Simulation summary

C diffusion along the Σ5 (310)[001] symmetric tilt grain boundary in fcc Rh by DFT (r2SCAN) (remark: this method missed its lab check) => relative energy of substitutional C, referenced to the most stable C state there 1.48 eV, energy of C in the interstitial position above its ground-state configuration there 0.00 eV